DFT results

Q: What does HSE06 on r2SCAN geometries give for an O atom (bonded to 1 In, 1 Ga and 2 Zn at 1.83 to 2.24 Å) in a-InGaZnO4 model prepared by cooling at 270 K/ps (non-defective cell, melt-quench realization 3) (remark: such values missed their lab check; a learned potential made the glass)?
A: The ¹⁷O quadrupole coupling C_Q (eQV_zz/h) is 2.91 MHz.

Task: estimate the r2SCAN+rVV10 result for the reaction O-H* + Hf(MeCp)2Me(OMe) → O-Hf(MeCp)2Me* + MeOH (Hf(MeCp)2Me(OMe) = methoxo(methyl)bis(methylcyclopentadienyl)hafnium) at a full inhibitor layer of trimethoxy(propyl)silane (bound by Si(nPr)(OMe)3 + H* → SiC5H13O2* + CH4O; 2.8 per nm²), less one molecule per cell, on amorphous SiO2 film surface with an areal OH density of 4.1/nm² (lateral cell area: 1.45 nm²) (remark: one patch of a glass that a learned potential made; the slab has a lower form).
Answer: shorter of the two H-O distances involved in the reaction at the transition state 1.14 Å, longer reacting H–O bond distance at the saddle point 1.27 Å, shorter of the two Hf-O distances involved in the reaction at the transition state 2.12 Å and longer reacting Hf–O bond distance at the saddle point 2.61 Å